Calculated properties

Crystal & Case & Method & Remark & Result \\
\hline
a-HfO2 (6.7 OH/nm²) & reaction O-H* + Hf(NMe2)4 → O-Hf(NMe2)3* + HNMe2 (Hf(NMe2)4 = tetrakis(dimethylamido)hafnium) at a full inhibitor layer of CF3C2H4SH (bound by CF3C2H4SH + OH* → C3H4SF3* + H2O; 3.3 per nm²), simulation cell cross-section 1.19 nm² & ωB97M-V//r²SCAN+rVV10 & not checked against measurements; an unconfirmed saddle; one patch of a glass that a learned potential made & transition-state energy relative to the separated reactants -0.66 eV; energy barrier with respect to the adsorbed state 0.23 eV; TS energy on the inhibited surface relative to that on the uninhibited surface, each at its best site 1.47 eV \\
Cu(111) (clean surface) & reaction Ru(tmm)(CO)3 → Ru(CO)3* + tmm* (Ru(tmm)(CO)3 = tricarbonyl(trimethylenemethane)ruthenium) at a full inhibitor layer of benzenethiol (bound by PhSH → C6H5S* + ½ H2; 5.4 per nm²), less one molecule per cell,, surface cell area 1.48 nm², p = 10 Pa & transition-state theory on optB88-vdW//r²SCAN+rVV10 & not checked against measurements; a lower path may exist; from a constrained structure, not a true saddle; includes a rearrangement of the surface; the inhibitors move aside, over an unknown barrier; the top may be a constrained point on the way into the layer; with estimated vibrations & decadic logarithm of the rate coefficient in s⁻¹ for reaction out of the adsorbed state at 250 °C -30.0; log10 of the reaction probability per surface collision at 250 °C -43.3 \\